DFT results

DFT-r2SCAN run on KUF6 (space group R-3, #148), (11-20)-oriented surface, 7.7 Å film finished: conduction band minimum below the vacuum level = 4.98 eV
optB88-vdW run on CaPdPtGe2 (space group I-4m2) finished: density of states within about 0.2 eV of the Fermi energy = 0.517 states/eV per atom
r2SCAN+D3(BJ)-ATM run on Zr5N5O2 (space group C2/m, #12), neutral N self-interstitial, 36-atom cell, from the pure elements finished: defect formation energy = 2.21 eV
r2SCAN+D3(BJ) run on Mo2VSe5Te (space group Cm, #8) finished: density of states within about 0.4 eV of the Fermi energy = 0.218 states/eV per atom, spin polarization around the Fermi energy = -24.24 %, maximum site-projected spin moment = 0.906 Bohr magnetons
DFT-PBEsol run on Rb2NaHgF6 (space group I4/m, #87), (100)-oriented surface, 6.1 Å film finished: calculated E_g = 0.00 eV
DFT-r2SCAN run on LuCo2Ge2 (space group I4/mmm, #139), (100)-oriented surface, 7.7 Å film finished: specific surface energy = 2.02 J/m^2
HSE12s run on AuAg2In (space group P4/mmm, #123), substitutional Hg on the In site, 1 in 8 finished: density of states within about 0.4 eV of the Fermi energy = 0.276 states/eV per atom
DFT (LDA) run on In3GaAl4As8 (space group Cm, #8), neutral In-site vacancy (site 3 of 3), 32-atom cell (remark: doubtful: the moment doesn't fit the electron count, so bands are partly filled on this k-mesh) finished: total spin moment per cell = 0.768 Bohr magnetons, maximum site-projected spin moment = 0.435 Bohr magnetons
DFT-PBEsol run on Ru3Co3Ni2Al4 (space group P2/m), (100) surface, 12.1 Å film finished: magnetization M = 0.24 μB per atom
DFT-PBEsol run on LaSbO2Te (space group I4mm, #107) finished: atomic volume = 19.5 Å3/atom
DFT-r2SCAN run on IrCo2Ni (space group P-6m2, #187), (11-20)-oriented surface, 7.8 Å film finished: E_vac − E_F = 4.49 eV
r2SCAN+D3(BJ) run on AuAgIn (space group I4mm, #107), neutral Ag-site vacancy, 27-atom cell finished: density of states within about 0.4 eV of the Fermi energy = 0.313 states/eV per atom